Formula & Symmetry & Method & Result \\
\hline
Mg$_3$HgTe$_4$ & P$\bar{4}$3m, #215 & r2SCAN+rVV10 & mean Bader basin volume (Mg) 7.6 Å³; mean Bader basin volume (Hg) 29.7 Å³; mean Bader basin volume (Te) 54.3 Å³ \\
Au$_5$Zn$_2$Al$_2$ & C2/m, #12 & DFT-r2SCAN & states at the Fermi level 0.26 per eV per atom \\
HfRhAl & Pnma, #62 & DFT-r2SCAN & mean Bader basin volume (Hf) 14.2 Å³; mean Bader basin volume (Rh) 28.1 Å³; mean Bader basin volume (Al) 8.2 Å³ \\
FrLiSnF$_6$ & P312, #149 & DFT-r2SCAN & electrons per atom (filled shells, Sn 5s) 0.5; band centre from the valence band top (filled shells, Sn 5s) -5.01 eV; electrons per atom (filled shells, Sn 5p) 0.7; band centre from the valence band top (filled shells, Sn 5p) -2.65 eV; electrons per atom (filled shells, F 2p) 5.7; band centre from the valence band top (filled shells, F 2p) -1.18 eV \\
α-cobalt metavanadate & - & r2SCAN+U & log moment slope with log volume 0.02; hydrostatic bulk modulus 31.8 GPa \\
ZrMnFeP$_2$ & I$\bar{4}$m2, #119 & DFT-r2SCAN & energy of formation -0.77 eV/atom \\
Sc$_2$Ni$_3$CuSi$_4$ & P$\bar{4}$m2, #115 & DFT-r2SCAN & energy of formation -0.74 eV/atom \\
Sc$_3$Ag$_8$ & C2/m, #12 & DFT-r2SCAN & states at the Fermi level per eV per atom of its element (Sc 3d) 0.93; states at the Fermi level per eV per atom of its element (Ag 4d) 0.046 \\
RhPdSb & P4/nmm, #129 & DFT-r2SCAN & states at Fermi level with spin-orbit coupling 0.17 per eV per atom \\
RbLiCe$_2$Se$_4$ & Cmcm, #63 & r2SCAN+rVV10 & energy above hull 0.0 meV/atom; cohesive energy 4.72 eV/atom; density 4.89 g/cm³ \\
Li$_3$GaH$_6$ & P2$_1$/c, #14 & DFT-HSE06 & calculated band gap 3.43 eV \\
Y$_3$ZnC & Pm$\bar{3}$m, #221 & DFT-r2SCAN & electrons per atom (filled shells, Y 4d) 2.0; band centre from the Fermi level (filled shells, Y 4d) -1.60 eV; electrons per atom (filled shells, Zn 3d) 10; band centre from the Fermi level (filled shells, Zn 3d) -6.58 eV; electrons per atom (filled shells, C 2p) 3.4; band centre from the Fermi level (filled shells, C 2p) -2.01 eV \\